First-principles data

Within ωB97M-V/SMD//B3LYP-D4, the reaction in which H2O2 oxidizes the Si-Si bond of the silicon model cluster Si(SiH3)(OH)2-SiH3 in water (with 6 more explicit water molecules and 1 mol dm⁻³ etchant, oxidation in more than one step, not the most favourable route found) (remark: this method missed its lab check) is found to have a Gibbs energy barrier at 25 °C (largest rise from the reactants or any minimum reached first) of 94.2 kJ/mol. the aqueous oxidation of the Si-H bond of Si(OH)3-H by H2O2 with HCl (3 further explicit waters, etchant at 1 mol/L, its parts already together, an alternative to the lowest path found, multistep oxidation) was studied in r²SCAN-D4/SMD//B3LYP-D4 (remark: this method missed its lab check), where its Gibbs energy barrier at 25 °C (largest rise from the reactants or any minimum reached first) equals 81.8 kJ/mol. Within PBE0-D3(BJ)/SMD//B3LYP-D4, the aqueous cleavage of the Si-Si bond of Si(SiH3)F2-SiH3 (a cluster model of silicon) by water (4 further explicit waters, in pure water, an alternative to the lowest path found, associative path) (remark: this method missed its lab check) is found to have a Gibbs energy barrier at 25 °C (largest rise from the reactants or any minimum reached first) of 79.9 kJ/mol. the aqueous cleavage of the Sn-O bond of Sn(OH)3-OSn(OH)2CH3 (a cluster model of a tin-oxo resist) by F⁻ (3 further explicit waters, etchant at 1 mol/L, a path on which the metal first binds the new group) was studied in LC-ωPBE-D3(BJ)/SMD//B3LYP-D4 (remark: this method missed its lab check; the metal has fewer neighbors than in many solids, so may react far more easily than its film; the metal may hold too few waters; ωB97M-V's barriers on metals are below measured ones; forms with a further bridge, which can be much lower, were left out), where its Gibbs energy barrier at 25 °C (largest rise from the reactants or any minimum reached first) equals 42.3 kJ/mol and its log10 of the Eyring rate per bond in s⁻¹ (25 °C, 1 mol/L of etchant) equals 5.4. the aqueous-phase oxidation of SiH2(GeH3)-GeH3 (a cluster representing SiGe) at the Si-Ge bond by the HO2⁻ ion (with 2 more explicit water molecules and 1 mol dm⁻³ etchant, oxidation in more than one step, not the most favourable route found) was studied in ωB97M-V/C-PCM//B3LYP-D4 (remark: this method missed its lab check; rough, as a constrained structure stands in for a saddle; ωB97M-V's barriers for Ge and SiGe are far above those from measured etch rates), where its Gibbs energy barrier at 25 °C (largest rise from the reactants or any minimum reached first) equals 52.6 kJ/mol. the oxidation of the Si-Si bond in the silicon cluster model SiH2F-SiH3 by aqueous H2O2/HCl (3 extra waters included explicitly, relative to the preassociated etchant at 1 M, single-step oxidation path) was studied in PBE0-D3(BJ)/SMD//B3LYP-D4 (remark: this method missed its lab check), where its Gibbs energy barrier at 25 °C (largest rise from the reactants or any minimum reached first) equals 84.6 kJ/mol and its log10 of the Eyring rate per bond in s⁻¹ (25 °C, 1 mol/L of preassociated etchant) equals -2.0. Within PBE0-D3(BJ)/SMD//B3LYP-D4, H2O2 oxidation of the Si-H bond in SiH(NH2)2-H, a cluster model of hydrogen-rich nitride or polysilazane, in water (with 3 more explicit water molecules and 1 mol dm⁻³ etchant, oxidation in more than one step, not the most favourable route found) (remark: this method missed its lab check) is found to have a Gibbs energy barrier at 25 °C (largest rise from the reactants or any minimum reached first) of 67.4 kJ/mol.